Simulation summary

Calculations on Mg vacancy hopping in cubic MgCd7Te8 (F-43m, cubic) (ion charge: 2, path: the easiest) with r2SCAN+rVV10 on a learned potential's paths yield a migration barrier via the ion's own sites only of 1.99 eV. Calculations on In migration by the vacancy mechanism in InGa3As4 (P-43m) (charge: 3, path: the easiest) with r2SCAN+rVV10 on a learned potential's paths yield a migration barrier via the ion's own sites only of 3.60 eV.